Simulation summary

Measurements on SiO2 (phase not stated) find an electronic permittivity of 2.37.
Q: What does DFT-r2SCAN give for SiO2 (silica) (space group C2)?
A: The electronic dielectric constant is 2.15, the wavenumber of the lowest optical phonon at the Γ point is 52 cm⁻¹, the max. Gamma-point phonon frequency (incl. LO/TO splitting) is 1280 cm⁻¹ and the average frequency of the IR-active modes is 547 cm⁻¹.

Q: What does DFT-r2SCAN give for Y2Zr3O9 (space group P-1)?
A: The electronic dielectric constant is 4.50, the wavenumber of the lowest optical phonon at the Γ point is 84 cm⁻¹, the max. Gamma-point phonon frequency (incl. LO/TO splitting) is 776 cm⁻¹ and the average frequency of the IR-active modes is 172 cm⁻¹.